AsBi2Ca6P (P21/c, no. 14), O atom occupying a Bi lattice site by HSE06 => transition level above valence band (+1/0) 1.15 eV, transition level below conduction band (+1/0) 0.22 eV
Cd2SSe (P-4m2, no. 115), Se vacancy, Δμ at the growth limit of lowest defect ΔH_f by r2SCAN+rVV10 with HSE06 band edges (remark: further charges may be stable) => formation energy with Fermi level at valence band top (charge +2) -0.51 eV, formation energy with Fermi level at valence band top (charge +1) 0.84 eV, formation energy with Fermi level at valence band top (charge 0) 1.31 eV
ordered zincblende As2GaIn, Ge(i) diffusion, q=+2 by HSE06 => migration barrier (within the (0 0 1) plane) 1.18 eV
TlTaS3 (Pnma), self-trapped hole by r²SCAN (remark: no self-trapped carrier was found) => trapping energy 0.00 eV
Ba2YAg5S6 (C2/m), (010) surface, ending in Ba2YAg5S6 over Ba2YAg5S6, from the bulk band edges by HSE06 => ionization energy 5.04 eV
diamond cubic Si (Fd-3m), Ga on Si's site next to interstitial Mn by HSE06 => binding energy (positive if they attract) (Ga_Si(-1) + Mn_i(+2) → Ga_Si–Mn_i(+1)) 1.13 eV, binding energy (positive if they attract) (Ga_Si(-1) + Mn_i(+1) → Ga_Si–Mn_i(0)) 0.65 eV
GdInO3 (P63cm), (21-30) surface, ending in half a plane of O over 0.5 In (out of GdInO), half a plane of O, GdIn0.5O2 (out of GdInO3) and GdInO3, from the bulk band edges by r²SCAN => electron affinity 3.34 eV
B2EuH14N2 (Pbcn, no. 60) by HSE06 => computed layer band gap 2.77 eV
orthorhombic CuNb2O6, (0 0 1) slab, O-terminated, with O and O beneath by r²SCAN => surface energy 1.14 J/m²
L12 AuCu3, isolated Ca impurity by r²SCAN (remark: it replaces Cu; with a chemical potential of -0.03 eV for the replaced atom) => heat of solution from its element 0.29 eV